[PBEsol] CoFeNi₂ (I4/mmm), -2.4% biaxial strain in the (001) plane: net spin moment = 1.39 Bohr magnetons per atom
[HSE06] NiCoGe (I4mm) (remark: doubtful: it relaxed to a cell whose proportions differ from the given one's by over 8%): net spin moment = 0.71 Bohr magnetons per atom
[r2SCAN+rVV10] Mg7CuO8 (P4/mmm): net spin moment = 0.06 Bohr magnetons per atom
[PBEsol+SOC] Al₄Co₃Pt (Im3̄m): net spin moment = 0.16 Bohr magnetons per atom
[r2SCAN] C₄CrHfNb₂ (C2/m): net spin moment = 0.28 Bohr magnetons per atom
[PBEsol+SOC] CdMnO₅Sr₂ (Immm) (remark: not the ground state): net spin moment = 0.33 Bohr magnetons per atom
[r2SCAN] Co₂Fe₁₃ (C2/m): net spin moment = 2.52 Bohr magnetons per atom
[HSE06] FeO₉RuSr₃Zr (P3m1): net spin moment = 0.27 Bohr magnetons per atom
[PBEsol] Cu₂Fe₂O₅S₂Sr₃ (I4/mmm), -2% biaxial strain in the (001) plane: net spin moment = 0.50 Bohr magnetons per atom
[r2SCAN] Mn₅Pt₄ (I4/mmm), on the lattice of Pt4Ni5: net spin moment = 2.17 Bohr magnetons per atom
[BEEF-vdW] CrNbPt₆ (P4/mmm): net spin moment = 0.44 Bohr magnetons per atom
[PBEsol] Gd₂Mn₄Sn₄Y (Immm) (remark: not the ground state): net spin moment = 2.43 Bohr magnetons per atom